Simulation summary

formula & system & functional & remark & isotropic ¹¹⁵In hyperfine coupling [MHz] & principal ¹¹⁵In hyperfine value (smallest in size) [MHz] & principal ¹¹⁵In hyperfine value (middle in size) [MHz] & principal ¹¹⁵In hyperfine value (largest in size) [MHz] \\
\hline
InGaZnO$_4$ in a low-density amorphous state at 4.75 g/cm³ & In atom (neighbours O at 2.10, 2.12, 2.13, 2.14 and 2.30 Å; H at 2.18 Å; nearest metal Zn at 2.85 Å; 2.18 Å from the defect) at an O vacancy holding two H (charge +1; as H2; the missing O was bonded to 2 In, 1 Ga and 1 Zn; nearest metals Zn at 2.2 Å, Ga at 2.3 Å, In at 2.6 Å, In at 2.6 Å and Ga at 3.2 Å) & HSE06 on r2SCAN geometries & not checked against measurements; a learned potential made the glass; this method's Ga and In couplings were 30 to 70% too small in two measured radicals; the isotropic part lacks core polarization; this form is never the stable one in HSE06 & 441 & 417 & 419 & 488 \\